First-principles data

Calculations on an N atom (bonded to 2 C and Hf, and to Hf of the surface; N-C 1.46 to 1.48 Å, N-Hf 2.34 Å, N-surface Hf 2.38 Å) of intact adsorbed HfCp(NMe2)3 on bare monoclinic HfO2(-111) (coverage 0.76 per nm²) with r²SCAN+rVV10 yield a height above the topmost non-hydrogen atom of the adsorbate-free surface of 1.1 angstrom.
Calculations on an F atom (in F3S; bonded to S; F-S 1.73 Å) of reacted SF6 (split into F3S (on Si) and 3 × F (on Ti)) on pristine C54 TiSi<sub>2</sub>(001) (coverage = 0.64/nm2) with r²SCAN+rVV10 (remark: the thin slab distorts; the surface is metastable, as it has a lower form; other products may be lower) yield a height above the topmost non-hydrogen atom of the adsorbate-free surface of 4.4 angstrom.
Calculations on a Cl atom (in Cl3Ti; bonded to Ti, and to 2 Mo of the surface; Cl-Ti 2.48 Å, Cl-surface Mo 2.61 Å) of the adsorbed product of the step TiCl4 → TiCl3* + Cl* on bare Mo(110) slab (coverage = 0.89/nm2) with r²SCAN+rVV10 (remark: the product may have lower forms) yield a height above the topmost non-hydrogen atom of the adsorbate-free surface of 2.2 angstrom.
With r²SCAN+rVV10, we obtain for a C atom (in C8H10O2Ru; bonded to O and Ru; C-O 1.19 Å, C-Ru 1.80 Å) of the adsorbed product of the step Ru(dmbd)(CO)3 → Ru(dmbd)(CO)2* + CO* (dmbd = 2,3-dimethylbutadiene) on clean TiN(100) (coverage = 0.86/nm2) (remark: the product may have lower forms) a height above the topmost non-hydrogen atom of the adsorbate-free surface of 2.5 angstrom.
With r²SCAN+rVV10, we obtain for an O atom (bonded to C, and to Ru of the surface; O-C 1.18 Å, O-surface Ru 2.39 Å) of intact adsorbed W(CO)6 on bare RuAl(110) (coverage 1.00 per nm²) (remark: at best metastable, as a reacted form is lower) a height above the topmost non-hydrogen atom of the adsorbate-free surface of 2.4 angstrom.
With r²SCAN+rVV10, we obtain for a Xe atom (no bond to the surface) of reacted XeF2 (split into Xe (with no bond to the surface) and 2 × F (on Al)) on amorphous Al2O3 with 7.2 OH per nm² (coverage 0.90 per nm²) (remark: one small patch, and a learned potential made the glass; the surface is metastable, as it has a lower form; other products may be lower) a height above the topmost non-hydrogen atom of the adsorbate-free surface of 0.9 angstrom.
Calculations on an N atom (in C4H12N2Sn; bonded to 2 C and Sn; N-C 1.44 to 1.45 Å, N-Sn 2.02 Å) of reacted Sn(NMe2)4 (split into C4H12Cl2N2Sn (with Cl2 from the slab, with no bond to the surface) and 2 × C2H6N (on Si)) on Si(100)-(2×1):Cl with Cl–Si–Si–Cl dimers (coverage = 0.85/nm2) with r²SCAN+rVV10 (remark: other products may be lower) yield a height above the topmost non-hydrogen atom of the adsorbate-free surface of 2.5 angstrom.
With r²SCAN+rVV10, we obtain for a Cl atom (bonded to Mo; Cl-Mo 2.24 Å) of intact adsorbed MoOCl4 on dried amorphous SiO2, with strained, exposed Si and 1.4 free OH per nm² (coverage 0.69 per nm²) (remark: one small patch, and a learned potential made the glass; the surface is metastable, as it has a lower form; at best metastable, as a reacted form is lower) a height above the topmost non-hydrogen atom of the adsorbate-free surface of 2.2 angstrom.
With r²SCAN+rVV10, we obtain for an O atom (bonded to C; O-C 1.16 Å) of intact adsorbed Co(CO)3(NO) on bare NiSi(010), in the setting Pnma, whose b is the shortest axis (coverage 0.89 per nm²) (remark: the thin slab distorts; the surface is metastable, as it has a lower form; partly dissociated, with a bond stretched by over 18%; a bond of the surface opens) a height above the topmost non-hydrogen atom of the adsorbate-free surface of 2.8 angstrom.
With r²SCAN+rVV10, we obtain for an F atom (bonded to W; F-W 1.88 Å) of intact adsorbed WF6 on clean NiAl(110) (coverage = 1.08/nm2) (remark: partly dissociated, with a bond stretched by over 18%; may be in another magnetic state; at best metastable, as a reacted form is lower) a height above the topmost non-hydrogen atom of the adsorbate-free surface of 3.7 angstrom.
With r²SCAN+rVV10, we obtain for a Ta atom (in Cl3Ta; bonded to 3 Cl, and to 4 Si and 3 Co of the surface) of reacted TaCl5 (split into Cl3Ta (on Co and Si), Cl (on Si) and Cl (on Co and Si)) on bare CoSi2(111), ending in a Si-Co-Si trilayer (coverage 0.91 per nm²) (remark: other products may be lower) a height above the topmost non-hydrogen atom of the adsorbate-free surface of 1.1 angstrom.